a film of Ibam Ba$_2$ZnSb$_2$(010) on P$\bar{3}$1m cadmium metaarsenate (10$\bar{1}$2), lattice match 2 was studied in r²SCAN+rVV10, where its W$_{sep}$ equals 1.60 J/m², its shortest distance across the interface equals 2.52 Å and its interface dipole potential equals -2.68 eV.
Ti2AlC on CdZnTe2(110) was studied in r2SCAN, where its specific interface energy γ$_i$ equals 0.00837 J/m².
Within r²SCAN+rVV10, a film of I$\bar{4}$ trinickel phosphide (100) on I4/mcm Ba$_3$TiS$_5$(001) is found to have a shortest distance across the interface of 2.18 Å and an interface dipole potential of 0.717 eV.
Within r2SCAN, calcium wolframate (I4$_1$/a, #88) is found to have a smallest commensurate supercell area on GaN(0001) with strain ≤ 2% of 211 Å² and an in-plane strain for the best simple epitaxial match to (0001)-oriented GaN of 14.1 %.